First-principles data

r²SCAN+rVV10 gives a free-standing (001) film of 6 cation layers cut from polar orthorhombic (Pca21) HfO2 (polar axis c, 1×2 cell, with 2 × (OH⁻ added on the positive face and H⁺ added on the negative face), doped with 1 Nb for Hf and 1 N for O per 52 Å² cell, dopants in the middle layers) (remark: not checked against measurements) a shortest d(Nb–N) of 1.97 Å and an average change in bond vectors far from the dopants of 0.02 Å.